Calculated properties

At the r2SCAN+rVV10 level, t-HfO₂:Co (P42/nmc) with 9.38% Co on the cation sublattice and 4.69% charge-compensating V_O on the O sublattice (0 GPa, Hf₂₉Co₃O₆₁ quasirandom supercell, single configuration) (remark: the tetragonal cell is distorted, and is tetragonal only on average) shows a mean Born effective charge of Co of 2.22 e, a mean Born effective charge of Hf of 5.18 e and a mean Born effective charge of O of -2.57 e. At the r2SCAN+rVV10 level, t-ZrO₂:Co (P42/nmc) with 6.25% Co on the cation sublattice and 3.12% charge-compensating V_O on the O sublattice (0 GPa, Zr₃₀Co₂O₆₂ quasirandom supercell, single configuration) shows a mean Born effective charge of Co of 2.32 e, a mean Born effective charge of Zr of 5.38 e and a mean Born effective charge of O of -2.68 e.